According to MACE-MPA-0 (machine-learned potential), BeZnSn$_2$As$_4$ (I$\bar{4}$, tetragonal) has a G$_{Hill}$ of 28.82 GPa, a modulus of elasticity (Hill average) of 75.00 GPa, an elastic stiffness c11 of 88.72 GPa, an elastic stiffness c12 of 48.92 GPa, an elastic stiffness c13 of 50.88 GPa and an elastic stiffness c33 of 86.74 GPa.

At the PET-OMat-S (machine-learned potential) level, Hg$_4$Se$_3$Te (R3m, rhombohedral) shows a G$_{Hill}$ of 14.02 GPa, a modulus of elasticity (Hill average) of 37.48 GPa, an elastic stiffness c11 of 61.98 GPa, an elastic stiffness c12 of 28.07 GPa, an elastic stiffness c13 of 24.28 GPa and an elastic stiffness c33 of 66.36 GPa.

According to PET-OMat-S (machine-learned potential), BaAg$_2$SiSe$_4$ (I222, orthorhombic) has a G$_{Hill}$ of 12.39 GPa, a modulus of elasticity (Hill average) of 32.85 GPa, a frequency of the highest optical mode at Γ in the computed cell of 391.6 cm-1, a Poisson's ratio ν$_H$ in the Hill approximation of 0.325, a polycrystalline longitudinal sound velocity of 3.005 km s⁻¹ and a transverse sound velocity v$_t$ of the polycrystalline aggregate of 1.529 km s⁻¹.

At the PET-MAD-S 1.6 (machine-learned potential) level, SrCaMg$_4$Zn$_2$Sn$_2$ (Amm2, orthorhombic) shows a G$_{Hill}$ of 23.28 GPa, a modulus of elasticity (Hill average) of 58.50 GPa, a Poisson's ratio ν$_H$ in the Hill approximation of 0.257, a polycrystalline longitudinal sound velocity of 4.261 km s⁻¹, a transverse sound velocity v$_t$ of the polycrystalline aggregate of 2.438 km s⁻¹ and a θ$_D$ from elastic constants of 275.3 K.

According to MACE-MPA-0 (machine-learned potential), Cd2MnTe3 (P63mc) (remark: not the ground state) has a G$_{Hill}$ of 12.38 GPa, a modulus of elasticity (Hill average) of 33.49 GPa, an elastic stiffness c11 of 56.15 GPa, an elastic stiffness c12 of 32.00 GPa, an elastic stiffness c13 of 24.92 GPa and an elastic stiffness c33 of 63.62 GPa.

At the Stillinger-Weber (force field) level, Cd$_4$ZnSTe$_4$ (R3m, rhombohedral) shows a G$_{Hill}$ of 22.51 GPa, a modulus of elasticity (Hill average) of 58.39 GPa, an elastic stiffness c11 of 82.04 GPa, an elastic stiffness c12 of 33.63 GPa, an elastic stiffness c13 of 29.83 GPa and an elastic stiffness c33 of 81.49 GPa.

According to Stillinger-Weber (force field), CdZn$_4$Te$_5$ (R3m, rhombohedral) has a G$_{Hill}$ of 20.41 GPa, a modulus of elasticity (Hill average) of 53.93 GPa, an elastic stiffness c11 of 82.66 GPa, an elastic stiffness c12 of 38.21 GPa, an elastic stiffness c13 of 33.39 GPa and an elastic stiffness c33 of 77.48 GPa.

According to HSE06, BaSr2Mg (Fm-3m) has a G$_{Hill}$ of 8.53 GPa, a modulus of elasticity (Hill average) of 20.94 GPa, an elastic stiffness c11 of 18.81 GPa, an elastic stiffness c12 of 9.81 GPa, an elastic stiffness c44 of 13.06 GPa and a Poisson's ratio ν$_H$ in the Hill approximation of 0.228.

According to PBEsol, NaAgCl$_2$ (P$\bar{4}$m2, tetragonal) has a G$_{Hill}$ of 2.76 GPa, a modulus of elasticity (Hill average) of 7.95 GPa, an elastic stiffness c11 of 35.94 GPa, an elastic stiffness c12 of 22.96 GPa and an elastic stiffness c13 of 23.31 GPa.

According to PET-MAD-S 1.6 (machine-learned potential), Ti$_2$MoCu$_6$ (P6/mmm, hexagonal) has a G$_{Hill}$ of 49.58 GPa, a modulus of elasticity (Hill average) of 133.4 GPa, an elastic stiffness c11 of 256.0 GPa, an elastic stiffness c12 of 103.2 GPa, an elastic stiffness c13 of 75.03 GPa and an elastic stiffness c33 of 280.3 GPa.

According to PET-MAD-S 1.6 (machine-learned potential), Bi$_2$PbSnO$_6$ (R$\bar{3}$, rhombohedral) has a G$_{Hill}$ of 34.22 GPa, a modulus of elasticity (Hill average) of 88.09 GPa, an elastic stiffness c11 of 130.8 GPa, an elastic stiffness c12 of 72.53 GPa, an elastic stiffness c13 of 27.70 GPa and an elastic stiffness c33 of 114.9 GPa.

According to MACE-MPA-0 (machine-learned potential), PtAuAg$_2$ (R3m, rhombohedral) has a G$_{Hill}$ of 36.11 GPa, a modulus of elasticity (Hill average) of 99.05 GPa, an elastic stiffness c11 of 199.8 GPa, an elastic stiffness c12 of 105.7 GPa, an elastic stiffness c13 of 89.72 GPa and an elastic stiffness c33 of 187.7 GPa.